Computed values

r²SCAN predicts that a neutral Li interstitial in Sn12GeSiO16 (P3m1) (30-atom cell, from the pure elements) has a formation energy of -0.42 eV.

r²SCAN gives Ti3Ir2Ge3 (#189) a volume of 15.8 Å³/atom.

LDA predicts that the WIr (110) surface (#123) (9.7 Å thick film) has a density of states within about 0.2 eV of the Fermi level of 0.861 states/eV per atom.

r2SCAN+D3(BJ)-ATM predicts that the Na(i)^{0} defect in Cs2NaTlF6 (#225) (calculated in a cell of 40 atoms) (remark: doubtful) has a calculated widest gap near the Fermi level of 3.814 eV.

rev-vdW-DF2 predicts that a 2D sheet of tolbachite (CuCl2) (#12) (2L) has a cleavage energy of 0.22 J/m2.

HISS gives a (11-20) film of TaWC2 (about 7 Å thick) a calculated band gap of 0.00 eV.

r²SCAN gives the Si(Ga) defect in Ga2Al5P7 (#44) (1/4 substitution) a lattice constant a of 3.920 Å, a lattice constant b of 26.97 Å, a lattice constant c of 5.374 Å, a mean distance from the doped site to its 4 nearest neighbours of 2.281 Å and a change in volume per atom of -0.880 %.

HSE predicts that Sc substituting for Y (next to 3 Bi, 2 Ga and 10 Y) in Y10Ga3Bi3 (P-62m) (1 in 20) has a density of states within about 0.4 eV of the Fermi level of 0.479 states/eV per atom.

r²SCAN predicts that Zr5MoRh4 (P4/mmm) has a calculated band gap of 0.00 eV.

PET-OMat-S (machine-learned potential) gives Pt2NiCu5 (#160) (remark: without LO-TO splitting) a highest zone-center phonon of 261 cm-1.

GGA-PBEsol gives InGa5P3Sb3 (#1) a calculated gap between filled and empty levels of 0.000 eV.

GGA-PBEsol gives the Hf6FeNi (100) surface (#139) (8.9 Å thick film) a calculated band gap of 0.00 eV.

BLYP predicts that the Hf2NiC (001) surface (#63) (10.1 Å thick film) (remark: doubtful: it includes the strain energy of another functional's geometry) has a surface energy of 2.08 J/m2.

GGA-PBEsol predicts that the ordered Mg0.5Cd0.5S0.75Te0.25 (11-20) surface (#160) (6.3 Å thick film) has a calculated band gap of 1.95 eV.

MACE-MPA-0 (machine-learned potential) predicts that the (110) surface of Fe5Co4 (I4/mmm) (17.8 Å film) has a surface energy of 2.37 J/m2.

GGA-PBEsol gives the Al(Ir)^{0} defect in IrAgCu2Al4 (#156) (vs. pure elements, 32 atoms/cell) a formation energy of 3.06 eV.